First-principles data

When orthorhombic MgSnZn₃O₅ [#44] is calculated with GGA-PBEsol, the V/N is 13.1 Å³/atom.